[MACE-MPA-0 (machine-learned potential)] IrPtNi₂Si₄ (space group Pm), -2.4% (100) biaxial strain: E_strained − E_unstrained = 14.28 meV per atom, mean in-plane stress σ∥ (positive = tensile) = -7.229 GPa
[r2SCAN] Ca₂Tl₃VO₆ (space group Fddd): maximum atom-resolved spin moment = 0.000 μ_B